Calculations on a (001) surface slab of ZrSb (thickness of about 8 Å, with substitution of the outermost Sb by As) with DFT (r2SCAN) yield a work function of 3.73 eV.
With DFT (PBE), we obtain for TiVSi4(110) in F222, orthorhombic (film 8.1 angstroms in thickness) a work function of 4.13 eV.
With revPBE, we obtain for the (010) surface of Ta2As3P in Cm (5.0 Å film) a work function of 4.35 eV.
Calculations on hcp Pt(10-10) (film 9.6 angstroms in thickness) with DFT (PBE) yield a work function of 5.52 eV. Experiment gives Pt (fcc, Fm-3m) a work function of 5.65 eV (polycrystal).
Calculations on MnP-type NiSi(100) in Pnma, orthorhombic (film 7.6 angstroms in thickness) with DFT (LDA) yield a work function of 5.02 eV. In the lab, NiSi (Pnma) shows a work function of 4.84 eV (approximate value).
Calculations on CoNiCu(110) in I4mm, tetragonal (film 5.3 angstroms in thickness) with DFT (PBE) yield a work function of 4.67 eV.
Calculations on ZrN(10-10) in P63/mmc, hexagonal (film 5.5 angstroms in thickness) with WC yield a work function of 2.72 eV. Measurements on ZrN (Fm-3m) find a work function of 3.9 eV.
Calculations on a (110) surface slab of In (around 13 Å in thickness) with DFT (PBEsol) yield a work function of 3.89 eV.